crystal  case  functional  remark  result
aqueous Si(OH)F₂-OSiH₃ + HF reaction (Si–O cleavage, SiO₂ cluster model)  6 further explicit waters, etchant at 1 mol/L, associative path  ωB97M-V/SMD//B3LYP-D4  this method missed its lab check  Gibbs free energy of association of the separated reactants into the reactant complex at 25 °C 19.8 kJ/mol; relative Gibbs energy of TS1 (Si-F formation, 25 °C, separated reactants taken as zero) 29.0 kJ/mol; Gibbs free energy of the first intermediate (adduct) relative to the separated reactants at 25 °C 0.2 kJ/mol; ΔG(separated reactants → adduct Int2) at 25 °C 28.1 kJ/mol; TS3 free energy vs. free reactants (Si-O bond rupture, 25 °C) 35.7 kJ/mol; free energy of the product complex with respect to the isolated reactants at 25 °C 16.9 kJ/mol
cleavage of the Si-O bond of Si(CH₃)₂-O by HF in aqueous solution, ring Si(CH₃)₂O(SiH₂O) (cluster model of a low-k organosilicate)  3 further explicit waters, etchant at 1 mol/L, associative path  ωB97M-V/SMD//B3LYP-D4  this method missed its lab check  Gibbs free energy of association of the separated reactants into the reactant complex at 25 °C 26.9 kJ/mol; free energy of the product complex with respect to the isolated reactants at 25 °C -91.8 kJ/mol
the aqueous cleavage of the Si-N bond of SiF2-NH in the ring SiF2NH(SiH2NH)3 (a cluster model of silicon nitride) by acid hydrolysis with H3O⁺  3 further explicit waters, etchant at 1 mol/L, associative path  r²SCAN-D4/SMD//B3LYP-D4  this method missed its lab check  Gibbs free energy of association of the separated reactants into the reactant complex at 25 °C 34.5 kJ/mol; relative Gibbs energy of TS1 (Si-O formation, 25 °C, separated reactants taken as zero) 53.2 kJ/mol; Gibbs free energy of the first intermediate (adduct) relative to the separated reactants at 25 °C 13.0 kJ/mol; ΔG(separated reactants → adduct Int2) at 25 °C 10.3 kJ/mol; TS3 free energy vs. free reactants (Si-N bond rupture, 25 °C) 24.4 kJ/mol; free energy of the product complex with respect to the isolated reactants at 25 °C -50.9 kJ/mol
aqueous SiF₃-OSiH₃ + H₃PO₄ reaction (Si–O cleavage, SiO₂ cluster model)  1 further explicit water, etchant at 1 mol/L, associative path  LC-ωPBE-D3(BJ)/SMD//B3LYP-D4  this method missed its lab check  Gibbs free energy of association of the separated reactants into the reactant complex at 25 °C 26.5 kJ/mol; Gibbs free energy of the first intermediate (adduct) relative to the separated reactants at 25 °C 15.4 kJ/mol; ΔG‡(TS2) with respect to the separated reactants for Si–O bond formation at 25 °C 42.4 kJ/mol; ΔG(separated reactants → adduct Int2) at 25 °C 31.0 kJ/mol; Gibbs energy of the third reaction intermediate (adduct) minus the summed Gibbs energies of the individual reactants at 25 °C 33.7 kJ/mol; TS4 Gibbs energy ΔG referenced to the separate reactants at 25 °C (transfer of hydrogen) 39.8 kJ/mol
aqueous cleavage of the Si-O bond of Si(OH)2-O in the ring Si(OH)2O(SiH2O) (a cluster model of strained SiO2) by HF2⁻ with NH4⁺  3 further explicit waters, etchant at 1 mol/L, its parts already together, associative path  r²SCAN-D4/SMD//B3LYP-D4  this method missed its lab check  Gibbs free energy of association of the separated reactants into the reactant complex at 25 °C 4.2 kJ/mol; G_rel of the Si–F bond-forming, H-transfer transition state TS1 (25 °C, zero at separated reactants) 17.2 kJ/mol; G_rel of the intermediate (adduct, 25 °C, separated reactants as reference) -30.9 kJ/mol; Gibbs free energy ΔG at 25 °C of the second transition state, in which the Si–O bond breaks and H is transferred, referenced to infinitely separated reactants -33.4 kJ/mol; free energy of the product complex with respect to the isolated reactants at 25 °C -107.7 kJ/mol
hydrolytic cleavage of the Ge–O bond in aqueous GeH₃-OH  3 further explicit waters, in pure water, associative path  PBE0-D3(BJ)/SMD//B3LYP-D4  this method missed its lab check  Gibbs free energy of association of the separated reactants into the reactant complex at 25 °C 10.1 kJ/mol; G_rel of the intermediate (adduct, 25 °C, separated reactants as reference) 90.0 kJ/mol; Gibbs free energy of TS2 (Ge–O bond cleavage with 2 H transfers) relative to the separated reactants at 25 °C 91.6 kJ/mol; free energy of the product complex with respect to the isolated reactants at 25 °C 8.2 kJ/mol
the aqueous cleavage of the Ge-Ge bond of GeH2(GeH3)-GeH3 (a cluster model of germanium) by OH⁻  6 further explicit waters, etchant at 1 mol/L, direct path with no adduct  r²SCAN-D4/SMD//B3LYP-D4  this method missed its lab check  Gibbs free energy of association of the separated reactants into the reactant complex at 25 °C 26.8 kJ/mol; Gibbs free energy of the intermediate (bond cleaved, new group on the central atom) relative to the separated reactants at 25 °C 81.7 kJ/mol; TS2 free energy referenced to the free reactants (H-transfer step, T = 25 °C) 95.4 kJ/mol; free energy of the product complex with respect to the isolated reactants at 25 °C 35.8 kJ/mol
Si(OSiH₃)₂(OH)-CH₃ + H2O reaction (aqueous, NH₃-assisted, Si-C cleavage, low-k OSG cluster model)  3 further explicit waters, etchant at 1 mol/L, associative path  ωB97M-V/C-PCM//B3LYP-D4  this method missed its lab check  Gibbs free energy of association of the separated reactants into the reactant complex at 25 °C 26.4 kJ/mol; G_rel of the Si–O bond-forming, H-transfer transition state TS1 (25 °C, zero at separated reactants) 73.2 kJ/mol; G_rel of the intermediate (adduct, 25 °C, separated reactants as reference) 61.1 kJ/mol; ΔG of TS2 vs. separated reactants (Si–C cleavage + H transfer, 25 °C) 167.7 kJ/mol; free energy of the product complex with respect to the isolated reactants at 25 °C -65.2 kJ/mol